Crystal  Space group  Case  Method  Remark  Result
Mg2OS  Pmmn  -  r2SCAN+D3(BJ)  -  cell volume per atom 14 A^3/atom
HfNiPt₂  No. 123  -  r²SCAN  -  E_form -1.0 eV/atom
RhSn₂  No. 140  (001) in-plane biaxial strain of +2%  r²SCAN  doubtful  ΔE vs. the undeformed cell 11.17 meV/atom
Br₆MnPt  No. 148  -  HSE06  -  E_form -0.7 eV/atom